DFT results

Within HSE, a gold atom occupying a silicon lattice site in 3C-silicon carbide (F4̄3m) (3C polytype, charge +1, spin 1, about C1 symmetry) (remark: the ground state is unsure) is found to have an integrated spin density summed over all Au sites of 0.36 electrons, an integrated spin density summed over all C sites of 1.49 electrons and an integrated spin density summed over all Si sites of 0.15 electrons.